* monoclinic HfO2 in P21/c, Si on Hf's site next to Y on Hf's site, charge 0, spin 1/2, about C1 symmetry, nucleus: Hf with 7 O at 2.05 to 2.23 Å, 2.16 Å from the atom with the most spin: PBEsol on HSE06 geometries (remark: a lower, rearranged state exists) Voronoi spin population of the atom -0.003 electrons